Relaxed structures from a DFT study of As on Ge's site next to N on Ge's site in Ge (Fd-3m); at the measured lattice

They can include metastable forms, forms that only their symmetry keeps from distorting, and reference structures, such as a clean host or a free molecule. Many lattices were held, and may come from another functional. Learned potentials proposed many of the starting structures, and made any amorphous part.

A supercell with the defect (1 As, 62 Ge and 1 N atoms), relaxed in r2SCAN:
64
Lattice="-11.3141 0.0001 0 -0.0001 11.3155 0 0 0 -11.3156" pbc="T T T"
Ge -4.828 6.487 -10.95
Ge -10.571 0.743 -10.568
Ge -4.905 0.666 -10.599
Ge -7.772 3.543 -10.611
Ge -2.123 3.518 -10.618
Ge -10.648 6.41 -10.599
As -2.184 9.132 -10.632
Ge -7.797 9.193 -10.618
Ge -3.506 5.055 -9.33
Ge -6.26 7.809 -9.33
Ge -6.339 2.111 -9.215
Ge -0.688 2.156 -9.175
Ge -9.204 4.975 -9.215
Ge -0.671 7.885 -9.157
Ge -9.158 10.627 -9.175
Ge -3.43 10.644 -9.157
Ge -4.928 3.582 -7.855
Ge -7.733 6.387 -7.855
Ge -7.744 0.719 -7.764
Ge -10.596 3.571 -7.764
Ge -2.115 6.402 -7.818
Ge -4.912 9.2 -7.818
Ge -2.069 0.746 -7.727
Ge -10.568 9.247 -7.727
Ge -9.197 2.117 -6.368
Ge -3.539 2.144 -6.362
Ge -6.382 4.932 -6.421
Ge -0.73 4.973 -6.371
Ge -9.171 7.776 -6.362
Ge -3.545 7.77 -6.376
Ge -6.342 10.585 -6.371
Ge -0.681 10.634 -6.31
Ge -7.788 3.526 -4.969
Ge -4.985 6.33 -4.996
Ge -2.127 9.188 -4.955
Ge -4.938 0.649 -4.913
Ge -10.586 0.729 -4.898
Ge -2.124 3.541 -4.933
Ge -10.666 6.377 -4.913
Ge -7.773 9.191 -4.933
Ge -6.387 2.079 -3.556
Ge -9.235 4.928 -3.556
Ge -3.593 4.934 -3.554
Ge -6.381 7.722 -3.554
Ge -0.728 2.119 -3.501
Ge -9.196 10.588 -3.501
Ge -0.822 7.777 -3.446
Ge -3.538 10.494 -3.446
Ge -7.728 0.643 -2.097
Ge -2.124 0.661 -2.082
Ge -4.987 3.496 -2.15
Ge -10.671 3.586 -2.097
Ge -7.818 6.328 -2.149
Ge -10.653 9.191 -2.083
Ge -2.468 6.465 -2.02
Ge -4.85 8.847 -2.02
N -3.938 7.377 -1.146
Ge -9.182 2.133 -0.715
Ge -3.547 2.111 -0.723
Ge -6.378 4.937 -0.747
Ge -0.832 5.057 -0.689
Ge -9.204 7.768 -0.723
Ge -6.258 10.484 -0.689
Ge -0.691 10.625 -0.604

A supercell with the defect (1 As, 62 Ge and 1 N atoms), relaxed in HSE06:
64
Lattice="-11.3141 0.0001 0 -0.0001 11.3155 0 0 0 -11.3156" pbc="T T T"
Ge -4.822 6.493 -10.959
Ge -10.574 0.74 -10.571
Ge -4.903 0.664 -10.601
Ge -7.772 3.542 -10.613
Ge -2.121 3.523 -10.615
Ge -10.65 6.412 -10.601
As -2.183 9.132 -10.626
Ge -7.792 9.194 -10.615
Ge -3.51 5.059 -9.332
Ge -6.256 7.805 -9.332
Ge -6.34 2.11 -9.218
Ge -0.687 2.156 -9.177
Ge -9.204 4.975 -9.218
Ge -0.672 7.887 -9.156
Ge -9.158 10.628 -9.177
Ge -3.428 10.643 -9.156
Ge -4.929 3.581 -7.857
Ge -7.733 6.386 -7.857
Ge -7.746 0.72 -7.765
Ge -10.595 3.569 -7.765
Ge -2.117 6.403 -7.818
Ge -4.912 9.198 -7.818
Ge -2.068 0.747 -7.726
Ge -10.567 9.247 -7.726
Ge -9.194 2.121 -6.365
Ge -3.543 2.141 -6.361
Ge -6.38 4.934 -6.423
Ge -0.731 4.97 -6.374
Ge -9.174 7.772 -6.361
Ge -3.542 7.774 -6.374
Ge -6.345 10.585 -6.374
Ge -0.68 10.635 -6.31
Ge -7.785 3.53 -4.963
Ge -4.983 6.332 -4.999
Ge -2.125 9.191 -4.954
Ge -4.94 0.643 -4.912
Ge -10.586 0.729 -4.898
Ge -2.127 3.54 -4.935
Ge -10.671 6.374 -4.912
Ge -7.775 9.189 -4.935
Ge -6.383 2.079 -3.554
Ge -9.236 4.932 -3.554
Ge -3.595 4.935 -3.555
Ge -6.38 7.72 -3.554
Ge -0.728 2.118 -3.501
Ge -9.196 10.587 -3.501
Ge -0.824 7.777 -3.445
Ge -3.538 10.491 -3.445
Ge -7.726 0.639 -2.098
Ge -2.125 0.659 -2.08
Ge -4.985 3.495 -2.146
Ge -10.675 3.588 -2.098
Ge -7.82 6.33 -2.146
Ge -10.655 9.191 -2.08
Ge -2.478 6.47 -2.019
Ge -4.845 8.837 -2.018
N -3.935 7.379 -1.142
Ge -9.183 2.131 -0.717
Ge -3.542 2.114 -0.719
Ge -6.375 4.94 -0.748
Ge -0.836 5.062 -0.693
Ge -9.2 7.773 -0.719
Ge -6.253 10.479 -0.693
Ge -0.696 10.62 -0.601

A supercell with the defect (1 As, 62 Ge and 1 N atoms), relaxed in PBEsol:
64
Lattice="-11.3141 0.0001 0 -0.0001 11.3155 0 0 0 -11.3156" pbc="T T T"
Ge -4.811 6.503 -10.955
Ge -10.581 0.734 -10.572
Ge -4.901 0.666 -10.596
Ge -7.775 3.539 -10.612
Ge -2.121 3.52 -10.622
Ge -10.648 6.414 -10.596
As -2.218 9.098 -10.632
Ge -7.795 9.194 -10.622
Ge -3.504 5.061 -9.338
Ge -6.253 7.811 -9.338
Ge -6.341 2.11 -9.216
Ge -0.691 2.154 -9.179
Ge -9.204 4.974 -9.216
Ge -0.67 7.888 -9.152
Ge -9.16 10.624 -9.179
Ge -3.428 10.645 -9.152
Ge -4.927 3.585 -7.862
Ge -7.729 6.388 -7.862
Ge -7.748 0.717 -7.766
Ge -10.597 3.567 -7.766
Ge -2.113 6.398 -7.817
Ge -4.917 9.202 -7.817
Ge -2.062 0.745 -7.72
Ge -10.569 9.253 -7.72
Ge -9.197 2.118 -6.367
Ge -3.544 2.143 -6.367
Ge -6.379 4.936 -6.426
Ge -0.733 4.964 -6.371
Ge -9.171 7.772 -6.367
Ge -3.542 7.773 -6.38
Ge -6.35 10.583 -6.371
Ge -0.678 10.638 -6.297
Ge -7.784 3.53 -4.969
Ge -4.982 6.333 -5.001
Ge -2.128 9.187 -4.954
Ge -4.944 0.646 -4.916
Ge -10.581 0.733 -4.887
Ge -2.128 3.535 -4.931
Ge -10.668 6.371 -4.916
Ge -7.779 9.187 -4.931
Ge -6.385 2.081 -3.555
Ge -9.234 4.929 -3.555
Ge -3.596 4.936 -3.554
Ge -6.378 7.719 -3.554
Ge -0.729 2.12 -3.494
Ge -0.821 7.77 -3.451
Ge -3.545 10.495 -3.45
Ge -9.194 10.586 -3.494
Ge -7.722 0.64 -2.097
Ge -2.126 0.654 -2.082
Ge -4.987 3.497 -2.145
Ge -10.674 3.592 -2.097
Ge -7.817 6.328 -2.145
Ge -10.66 9.189 -2.082
Ge -2.468 6.467 -2.022
Ge -4.848 8.847 -2.022
N -3.897 7.417 -1.126
Ge -9.187 2.128 -0.721
Ge -3.544 2.112 -0.724
Ge -6.371 4.944 -0.742
Ge -0.832 5.066 -0.693
Ge -9.202 7.771 -0.724
Ge -6.249 10.483 -0.693
Ge -0.71 10.605 -0.597

A supercell with the defect (1 As, 62 Ge and 1 N atoms), relaxed in RPBE:
64
Lattice="-11.3141 0.0001 0 -0.0001 11.3155 0 0 0 -11.3156" pbc="T T T"
Ge -4.813 6.502 -10.949
Ge -10.583 0.732 -10.573
Ge -4.898 0.665 -10.596
Ge -7.778 3.536 -10.612
Ge -2.12 3.52 -10.62
Ge -10.649 6.417 -10.596
As -2.233 9.082 -10.644
Ge -7.794 9.195 -10.62
Ge -3.506 5.062 -9.334
Ge -6.253 7.809 -9.334
Ge -6.34 2.11 -9.217
Ge -0.689 2.155 -9.178
Ge -9.205 4.975 -9.217
Ge -0.675 7.893 -9.156
Ge -9.159 10.626 -9.178
Ge -3.422 10.641 -9.156
Ge -4.925 3.587 -7.865
Ge -7.728 6.39 -7.865
Ge -7.745 0.719 -7.765
Ge -10.595 3.569 -7.765
Ge -2.111 6.4 -7.818
Ge -4.915 9.204 -7.817
Ge -2.061 0.744 -7.72
Ge -10.57 9.254 -7.72
Ge -9.196 2.118 -6.367
Ge -3.548 2.141 -6.369
Ge -6.38 4.935 -6.428
Ge -0.734 4.964 -6.37
Ge -9.174 7.767 -6.369
Ge -3.541 7.774 -6.379
Ge -6.35 10.582 -6.37
Ge -0.676 10.64 -6.293
Ge -7.783 3.531 -4.969
Ge -4.981 6.334 -5.003
Ge -2.127 9.188 -4.954
Ge -4.942 0.646 -4.916
Ge -10.579 0.735 -4.883
Ge -2.128 3.532 -4.934
Ge -10.668 6.373 -4.916
Ge -7.783 9.187 -4.934
Ge -6.386 2.081 -3.555
Ge -9.233 4.929 -3.555
Ge -3.594 4.934 -3.558
Ge -6.381 7.721 -3.558
Ge -0.731 2.119 -3.491
Ge -0.818 7.77 -3.45
Ge -3.545 10.497 -3.45
Ge -9.195 10.585 -3.491
Ge -7.72 0.638 -2.094
Ge -2.125 0.652 -2.079
Ge -4.987 3.499 -2.144
Ge -10.676 3.594 -2.094
Ge -7.816 6.328 -2.144
Ge -10.662 9.19 -2.079
Ge -2.457 6.464 -2.028
Ge -4.851 8.858 -2.028
N -3.889 7.425 -1.122
Ge -9.189 2.125 -0.724
Ge -3.544 2.113 -0.724
Ge -6.373 4.942 -0.737
Ge -0.831 5.066 -0.693
Ge -9.201 7.772 -0.724
Ge -6.248 10.485 -0.693
Ge -0.717 10.598 -0.589
